Simulation summary

crystal & case & method & remark & O-H stretching frequency in the harmonic approximation [1/cm] & d_O-H [angstrom] & Bader charge on H [e] \\
\hline
H_i in a-In-Mg-O (In:Mg = 5:1) & q = +1, O–H configuration, O bonds to Mg/In/Mg of 2.16/2.20/2.21 Å, second-shortest H–O distance 2.05 Å & r2SCAN & a learned potential made the glass; this method's wavenumbers just missed their lab check & 3758 & 0.964 & 0.54 \\
H_i in a-In-Sn-O (In:Sn = 5:1) & charge -1, H bonded to an O whose In neighbours lie at 2.09, 2.14, 2.61 Å, next O at 1.45 Å from the H & r2SCAN & a learned potential made the glass; this method's wavenumbers just missed their lab check & 2521 & 1.025 & 0.63 \\
interstitial H in amorphous In-Si-Zn oxide (In:Si:Zn = 3:1:2) & charge +1, as a hydroxyl whose O is bonded to Zn at 2.01 Å, In at 2.20 Å, with the next O 1.73 Å from H & r2SCAN & a learned potential made the glass; this method's wavenumbers just missed their lab check & 3295 & 0.985 & 0.59 \\
interstitial H in amorphous In-Si oxide (In:Si = 14:1) & charge +1, as a hydroxyl whose O is bonded to In at 2.10 Å, In at 2.14 Å, with the next O 1.72 Å from H & r2SCAN & a learned potential made the glass; this method's wavenumbers just missed their lab check & 3218 & 0.990 & 0.62 \\
amorphous SnO$_{2}$ containing an H_i defect & charge +1 (hydroxyl), O–Sn bond lengths 2.04 and 2.08 Å, H to next O 1.69 Å & r2SCAN & a learned potential made the glass; this method's wavenumbers just missed their lab check & 3050 & 0.998 & 0.64 \\
H interstitial in amorphous In-Hf-Zn-O (In:Hf:Zn = 3:1:2) & q = +1, O–H configuration, O bonds to Zn/In/Hf of 2.05/2.16/2.52 Å, second-shortest H–O distance 2.27 Å & r2SCAN & a learned potential made the glass; this method's wavenumbers just missed their lab check & 3740 & 0.966 & 0.57 \\
interstitial H in amorphous In-Sc oxide (In:Sc = 5:1) & charge +1, as a hydroxyl whose O is bonded to In at 2.14 Å, Sc at 2.20 Å, In at 2.42 Å, with the next O 2.0 Å from H & r2SCAN & a learned potential made the glass; this method's wavenumbers just missed their lab check & 3414 & 0.981 & 0.59 \\